DFT results

## BaSr2MgSi2O8 [P-3m1], neutral Si vacancy, Si-rich
DFT-r2SCAN results
formation energy E_f: 13.54 eV